GGA-PBEsol gives GaZnNi (Pmmm) a formation energy of -0.28 eV/atom.